DFT results

Task: estimate the r²SCAN+rVV10 with HSE06 band edges result for the pyrite CoS2 (100)/tetragonal AlGaAs2 (001) [zincblende (100)] contact (remark: this method failed a lab check: a barrier's change between two metals on one substrate).
Answer: electron barrier 1.33 eV and hole barrier 0.417 eV